Calculated properties

Calculations on FePt2Ni4 (space group C2/m) with DFT-PBEsol yield a magnetic moment of 0.87 μB/atom.
Calculations on Ru2CoAl (space group P4/mmm) with DFT-r2SCAN yield a volume of 13.0 Å³/atom.
Calculations on BaPdAgBiSb (space group Pma2) with PET-OMat-S (machine-learned potential) yield a volume of 27.3 Å³/atom.
Calculations on Ti5Mo4 (space group P-3m1) (-2.4% (10-10) biaxial strain) with HSE03 yield a density of states within about 0.2 eV of the Fermi level of 0.857 states/eV per atom, an energy relative to the unstrained cell of 15.95 meV/atom and a mean in-plane stress, positive in tension of -6.494 GPa.
Calculations on Cd4HgSTe4 (space group R3m) with PET-OMAD-S (machine-learned potential) yield a volume of 32.3 Å³/atom.
With r2SCAN+D3(BJ), we obtain for MgCdSn2O4 (space group Pmm2) a lattice constant a of 3.509 Å, a lattice constant b of 8.205 Å, a lattice constant c of 4.647 Å, a density of 5.437 g/cm³ and a mean distance to the nearest neighbour of 2.052 Å.
With vdW-DF3-opt1, we obtain for Y5SbBi4 (space group I4/m) a volume of 30.2 Å³/atom.
Calculations on Ge2Si11C (space group Imm2) (+0.8% (100) biaxial strain) with MACE-MPA-0 (machine-learned potential) yield an energy relative to the unstrained cell of 1.325 meV/atom and a mean in-plane stress, positive in tension of 1.378 GPa.